Computed values

At the rVV10 level, the point defect Ge(S) (site 1 of 2) in TaS2 (No. 166) (25% Ge-doped) shows a mean density of states in a window of roughly ±0.4 eV centred on E_F of 0.514 states/eV per atom.
At the DFT-HSE06 level, the neutral point defect Ti(W) in Zr3TiWSi3 (No. 188) (32-site supercell) shows a mean density of states in a window of roughly ±0.4 eV centred on E_F of 0.412 states/eV per atom.
According to DFT-r2SCAN, TaMo2RuGe8 (No. 6) has a mean density of states in a window of roughly ±0.4 eV centred on E_F of 0.253 states/eV per atom.
According to r²SCAN+rVV10, the neutral point defect Ru(Li) in LiCa2RuO6 (No. 14) (40-site supercell) has a mean density of states in a window of roughly ±0.4 eV centred on E_F of 0.252 states/eV per atom, a degree of spin polarisation around E_F of 94.61 %, a net spin magnetisation per cell of 11 μ_B and a largest on-site spin moment of 1.661 μ_B.
According to DFT-PBEsol, Ta3As (No. 82) has a mean density of states in a window of roughly ±0.4 eV centred on E_F of 0.605 states/eV per atom.
According to r²SCAN+D3(BJ), TaSi2 (P3112) has a mean density of states in a window of roughly ±0.4 eV centred on E_F of 0.282 states/eV per atom.
According to DFT-PBEsol, MnNi2Zn (No. 123) has a mean density of states in a window of roughly ±0.4 eV centred on E_F of 0.488 states/eV per atom, a degree of spin polarisation around E_F of -12.86 % and a largest on-site spin moment of 3.439 μ_B.
According to r²SCAN+rVV10, the neutral point defect Vac(S) (site 3 of 3) in NbW2S3Se3 (No. 156) (36-site supercell) (remark: doubtful: the cells may differ in a second way, such as a distortion that only some of them made, so their differences needn't come from the stated change) has a mean density of states in a window of roughly ±0.4 eV centred on E_F of 0.273 states/eV per atom.
According to DFT-PBEsol, Si substituting for Al in HfCu2Al (P63/mmc) (1 in 8) has a mean density of states in a window of roughly ±0.4 eV centred on E_F of 0.344 states/eV per atom.
According to DFT-PBEsol, the neutral point defect Vac(Ta) (site 2 of 2) in ordered TaW0.5Mo0.5N2 (No. 156) (32-site supercell) has a mean density of states in a window of roughly ±0.4 eV centred on E_F of 0.256 states/eV per atom.
According to r²SCAN+rVV10, the neutral point defect Mn(Zn) (next to 8 Rh and 6 Zn) in MnRh3Zn4 (No. 123) (32-site supercell) has a mean density of states in a window of roughly ±0.4 eV centred on E_F of 0.469 states/eV per atom, a degree of spin polarisation around E_F of -2.01 %, a net spin magnetisation per cell of 20.04 μ_B and a largest on-site spin moment of 3.920 μ_B.
At the r²SCAN+D3(BJ)-ATM level, the neutral point defect Vac(Ca) in CaCuO2 (No. 63) (32-site supercell) shows a mean density of states in a window of roughly ±0.4 eV centred on E_F of 0.172 states/eV per atom.
According to DFT-r2SCAN, the neutral point defect Vac(Co) (next to 4 Fe, 2 Ni and 6 Pt) in Fe3Co2Pt3Ni4 (No. 6) (24-site supercell) has a mean density of states in a window of roughly ±0.4 eV centred on E_F of 0.589 states/eV per atom, a degree of spin polarisation around E_F of -43.55 %, a net spin magnetisation per cell of 32.35 μ_B and a largest on-site spin moment of 3.247 μ_B.
According to r²SCAN+SOC, the point defect Hf(Cu) in Sr2CuO3 (No. 71) (site fraction 1/5) has a mean density of states in a window of roughly ±0.4 eV centred on E_F of 0.240 states/eV per atom.
At the DFT-PBEsol level, a neutral Sr vacancy in SrAuZnSi2 (I-4m2) (25-atom cell) shows a mean density of states in a window of roughly ±0.4 eV centred on E_F of 0.287 states/eV per atom.
At the DFT-r2SCAN level, IrCo6 (No. 187) shows a mean density of states in a window of roughly ±0.4 eV centred on E_F of 0.882 states/eV per atom, a degree of spin polarisation around E_F of -51.86 % and a largest on-site spin moment of 1.901 μ_B.
At the DFT-r2SCAN level, Ti substituting for Nb in cubic perovskite BaNbO3 (Pm-3m) (25% Ti) shows a mean density of states in a window of roughly ±0.4 eV centred on E_F of 0.260 states/eV per atom.
According to DFT-PBEsol, the point defect Zr(Mo) in AlB2-type MoB2 (25% Zr-doped) has a mean density of states in a window of roughly ±0.4 eV centred on E_F of 0.399 states/eV per atom.
At the DFT (LDA) level, ordered Hf0.5Zr0.5N (No. 150) shows a mean density of states in a window of roughly ±0.4 eV centred on E_F of 0.549 states/eV per atom.
At the DFT (LDA) level, ordered Hf0.5Zr0.5Ni2 (No. 216) shows a mean density of states in a window of roughly ±0.4 eV centred on E_F of 0.936 states/eV per atom.
At the DFT-r2SCAN level, the point defect Mn(Co) in fct CoPt (25% Mn-doped) shows a mean density of states in a window of roughly ±0.4 eV centred on E_F of 0.677 states/eV per atom, a degree of spin polarisation around E_F of -37.68 %, a net spin magnetisation per cell of 11.17 μ_B and a largest on-site spin moment of 3.768 μ_B.
According to OFR2, Cd substituting for Ga in MgPd2Ga (P4/mmm) (1 in 8) has a mean density of states in a window of roughly ±0.4 eV centred on E_F of 0.392 states/eV per atom.
According to DFT (LDA), the point defect Sb(Te) (site 4 of 4) in ordered Hf0.25Zr0.75SeTe (No. 8) (25% Sb-doped) has a mean density of states in a window of roughly ±0.4 eV centred on E_F of 0.365 states/eV per atom.
According to BEEF-vdW, the point defect Br(Se) in Y8BiTe4Se3 (No. 166) (site fraction 1/6) has a mean density of states in a window of roughly ±0.4 eV centred on E_F of 0.489 states/eV per atom.
At the DFT-PBEsol level, the point defect Y(Sc) in ScMnGe (No. 139) (site fraction 1/10) shows a mean density of states in a window of roughly ±0.4 eV centred on E_F of 0.895 states/eV per atom, a degree of spin polarisation around E_F of -22.24 %, a net spin magnetisation per cell of 15.71 μ_B and a largest on-site spin moment of 1.929 μ_B.
At the r²SCAN+SOC level, Ba2Ag4Sn3Bi (No. 115) shows a mean density of states in a window of roughly ±0.4 eV centred on E_F of 0.439 states/eV per atom.
At the DFT-HSE06 level, a neutral Ti-on-Zr antisite (site 2 of 2) in Zr2Ti3NbN6 (Pmm2) (48-atom cell) shows a mean density of states in a window of roughly ±0.4 eV centred on E_F of 0.331 states/eV per atom.
According to DFT-PBEsol, the point defect Pd(Rh) in V4Rh4Co (No. 139) (site fraction 1/12) has a mean density of states in a window of roughly ±0.4 eV centred on E_F of 1.103 states/eV per atom.
At the SOGGA level, the point defect O(F) (site 1 of 6) in PdAgF6 (No. 2) (site fraction 1/36) (remark: doubtful: the average over energy may be far from the value at the Fermi level itself, and can even change the other way) shows a mean density of states in a window of roughly ±0.4 eV centred on E_F of 0.547 states/eV per atom.
At the WC level, the point defect Sn(In) in In3Te4 (No. 215) (site fraction 1/12) shows a mean density of states in a window of roughly ±0.4 eV centred on E_F of 0.437 states/eV per atom.
According to r²SCAN+SOC, Al substituting for Sn in SnTe2 (P63mc) (1 in 8) has a mean density of states in a window of roughly ±0.4 eV centred on E_F of 0.414 states/eV per atom.
According to DFT-r2SCAN, Pb substituting for Sn in D019 Ti3Sn (P63/mmc) (1 in 6) has a mean density of states in a window of roughly ±0.4 eV centred on E_F of 1.114 states/eV per atom.